Computed values

1. HgIn4Pd (P4/mmm): GGA-PBEsol frequency of the lowest Γ-point optical mode (negative values denote imaginary frequencies) 54.59 cm-1
2. C28H16S2 (P21/c), pressure: 4.5 GPa: rVV10 frequency of the lowest Γ-point optical mode (negative values denote imaginary frequencies) 31.04 cm-1
3. PdSi2 (C2/m): PET-OMat-S (machine-learned potential) frequency of the lowest Γ-point optical mode (negative values denote imaginary frequencies) 72.01 cm-1
4. FrHgLiTe2 (I-4m2): GGA-PBEsol frequency of the lowest Γ-point optical mode (negative values denote imaginary frequencies) 38.52 cm-1, photon energy at which the absorption coefficient reaches 10 μm⁻¹ 1.748 eV, reflectance (589 nm) 29.84 %, index of refraction n for 589 nm light 3.179, Im(ñ) at 589 nm 0.814, index of refraction n for 193 nm light 1.086
5. TiTa2Mo4 (C2/m): PET-OMAD-S (machine-learned potential) frequency of the lowest Γ-point optical mode (negative values denote imaginary frequencies) 109.2 cm-1
6. CuHgNaSnTe4 (I-4): SevenNet-0 (machine-learned potential) frequency of the lowest Γ-point optical mode (negative values denote imaginary frequencies) 29.00 cm-1
7. AgRbLi2Te2 (P4mm): r²SCAN frequency of the lowest Γ-point optical mode (negative values denote imaginary frequencies) 19.43 cm-1
8. LaAu4Ga3 (P4/mmm): HSE frequency of the lowest Γ-point optical mode (negative values denote imaginary frequencies) 28.54 cm-1
9. Se4W3 (R-3): GFN1-xTB (tight binding) frequency of the lowest Γ-point optical mode (negative values denote imaginary frequencies) 66.34 cm-1
10. ZrHf2N (P4/nmm): HSE frequency of the lowest Γ-point optical mode (negative values denote imaginary frequencies) 68.15 cm-1
11. PbV2 (I4/mmm): PET-OMat-S (machine-learned potential) frequency of the lowest Γ-point optical mode (negative values denote imaginary frequencies) 135.8 cm-1
12. K4NiPdSe4 (C2/m): MACE-MPA-0 (machine-learned potential) frequency of the lowest Γ-point optical mode (negative values denote imaginary frequencies) 53.41 cm-1
13. Ga5RhU (P4/mmm), uniaxial [100] strain of +0.8%: MACE-MPA-0 (machine-learned potential) frequency of the lowest Γ-point optical mode (negative values denote imaginary frequencies) 97.26 cm-1
14. Fe2MnNi2Pt2 (C2/m): PET-OMat-S (machine-learned potential) frequency of the lowest Γ-point optical mode (negative values denote imaginary frequencies) 110.4 cm-1
15. AgCu3Zn4 (P4/mmm): GGA-PBEsol frequency of the lowest Γ-point optical mode (negative values denote imaginary frequencies) 87.52 cm-1
16. Ca3Fe2I2O5 (I4/mmm): MACE-MPA-0 (machine-learned potential) frequency of the lowest Γ-point optical mode (negative values denote imaginary frequencies) -111.3 cm-1